Computed values

HSEsol run on tetragonal Mg2Ti2Au2AgZn (space group P-4m2) finished: computed band gap = 0.00 eV
r²SCAN run on hexagonal MoN2 (space group P6_3/mmc), at 10 GPa finished: change in volume = -2.760 %
MACE-MPA-0 (machine-learned potential) run on orthorhombic WMoRuNi (space group Pmm2) (remark: without LO-TO splitting) finished: highest zone-center phonon = 180 cm⁻¹
rev-vdW-DF2 run on cubic MoSi (space group Pm-3m) finished: computed band gap = 0.00 eV
PBEsol+D3 run on Bi3O4Br (space group P4/mmm) finished: bulk modulus = 74 GPa
rMS-RPBEl run on ZrTi2S3Se3 (space group P3m1) (remark: doubtful: it includes the strain energy of another functional's geometry) finished: formation energy = -1.23 eV per atom
HSE06+D3(BJ) run on trigonal HfSeTe (space group P3m1), +1.2% [11-20] uniaxial strain finished: computed band gap = 0.00 eV
GGA-PBEsol run on monoclinic Zn4S2SeTe (space group Cm) (remark: without LO-TO splitting) finished: highest zone-center phonon = 294 cm⁻¹
r2SCAN+D4 run on tetragonal MgZn4Te5 (space group I-4m2) finished: static dielectric constant = 9.7
GGA-PBEsol run on Sr3Al2O6 (space group I4/mmm), +1.6% biaxial strain in the (001) plane finished: volume = 13.1 Å³ per atom
DFT-LDA run on cubic Ti3Sn (space group Pm-3n) finished: density of states within about 0.2 eV of the Fermi level = 1.610 states/eV per atom
DD-r2SCANH run on tetragonal CsBe4P3 (space group P4/mmm), uniaxial ε_[100] = +2%, ε⊥ = 0 finished: computed band gap = 1.65 eV